First-principles data

HSE06 on r2SCAN geometries gives a Zn atom (bonded to 4 O at 1.91 to 2.02 Å) in a-In–Ga–Zn–O with cation ratio In:Ga:Zn = 5:1:6 (defect-free quenched configuration #2) (remark: such values missed their lab check; a learned potential made the glass) a quadrupole coupling C_Q of ⁶⁷Zn of 23.2 MHz.